DFT results

r2SCAN meta-GGA run on amorphous InGaZnO4, Zn atom (bonded to 4 O and 1 H; to 4 O without the defect; 1.82 Å from the defect) at interstitial H (charge -1; as H on metal; nearest metals Ga at 1.6 Å, Zn at 1.8 Å, Zn at 2.9 Å, Ga at 3.1 Å and Zn at 3.5 Å) (remark: not checked against measurements; a learned potential made the glass; usually not the lowest form at this charge; includes a lasting rearrangement of the glass; without the cell's charged background, about 0.2 eV higher per unit of positive charge; with the core hole its sign may differ) finished: initial-state chemical shift of the Zn 1s binding energy from its mean in the defect-free film = 0.60 eV, Zn 1s BE shift (initial state only, same atom, defective minus pristine) = 0.50 eV